DFT results

EuGd3S4 (#166); DFT-r2SCAN; bulk modulus 83 GPa
CuZr4S8 (F-43m); DFT-r2SCAN; bulk modulus 66 GPa